With r2SCAN meta-GGA, we obtain for MnCoSb2 (P-3m1) a density ρ of 7.81 g/cm³, an E_compound − E_competing phases of 8 meV/atom, an energy of cohesion of 3.44 eV per atom and a DOS(E_F) of 0.32 per eV per atom.